When layered LiCrO2 (R-3m) (spins alternating (11-20) planes) is calculated with PBEsol+U (remark: doubtful: it includes the strain energy of another functional's geometry), the energy relative to the ferromagnetic start is 1.43 meV per Cr atom.

We ran r²SCAN-L on CrAu6In (P4/mmm) (spins alternating (001) planes) (remark: doubtful: it includes the strain energy of another functional's geometry) and found that its energy relative to the ferromagnetic start is -38.37 meV per Cr atom.